Computed values

At the r²SCAN level, a Zn atom (bonded to 3 O and 1 H; to 4 O without the defect; 1.90 Å from the defect) at an O vacancy holding one H (charge +1; as H on metal; the missing O was bonded to 1 Ga and 2 Zn; nearest metals Ga at 1.7 Å, Zn at 2.0 Å, Zn at 2.1 Å, Ga at 3.0 Å and Zn at 3.4 Å) in amorphous oxide of Ga and Zn in the atomic ratio 1:2 (remark: not checked against measurements; a learned potential made the glass; without the cell's charged background, about 0.2 eV higher per unit of positive charge; with the core hole its sign may differ) shows an initial-state Zn 1s core-level binding energy shift relative to the Zn average in the defect-free film of 0.69 eV and a defect-induced initial-state shift in the Zn 1s binding energy of the same atom of 1.02 eV.